First-principles data

Calculations on NaTlO2 (R-3m) with HSE06 yield a theoretical E_gap of 1.78 eV.